Calculated properties

- Pa2U2Sb3 [P-4m2, No. 115]: DFT-PBE calculated E_gap 0.00 eV
- chromium(III) chloride (CrCl3) [P63/mcm, No. 193], double counting: following, kelvin: 600: PBEsol+DMFT at 600 K relative DMFT spectral weight of the magnetic ions at the poorer gap edge (taken as 0 for no gap or a gap set by a wide band) 71 %, DMFT average long-lived local moment per Cr atom 3.0 Bohr magnetons